r²SCAN+rVV10 run on clean Al(111) surface, F atom (in F5W; bonded to W; F-W 1.90 Å) of the adsorbed product of the step WF6 → WF5* + F*, coverage 0.91 per nm² (remark: the product may have lower forms) finished: perpendicular height above the outermost heavy atom of the adsorbate-free substrate = 3.9 angstrom
r²SCAN+rVV10 run on bare zinc-blende ZnS(110), O atom (bonded to S and Zn of the surface; O-surface S 1.65 Å, O-surface Zn 1.99 Å) of reacted O3 (split into 3 × O (on S and Zn)), coverage 0.82 per nm² (remark: other products may be lower) finished: perpendicular height above the outermost heavy atom of the adsorbate-free substrate = -0.5 angstrom
r²SCAN+rVV10 run on bare Pt(111), O atom (in C12H9Co2O6; bonded to C; O-C 1.14 Å; one of 2 alike) of reacted dicobalt hexacarbonyl tert-butylacetylene (split into C12H9Co2O6 (on Pt) and H (on Pt)), coverage 0.94 per nm² (remark: other products may be lower) finished: perpendicular height above the outermost heavy atom of the adsorbate-free substrate = 5.0 angstrom
r²SCAN+rVV10 run on bare TiN(100), N atom (bonded to 2 C and Sn; N-C 1.44 Å, N-Sn 2.02 Å) of intact adsorbed Sn(NMe2)4, coverage 0.86 per nm² (remark: at best metastable, as a reacted form is lower) finished: perpendicular height above the outermost heavy atom of the adsorbate-free substrate = 5.7 angstrom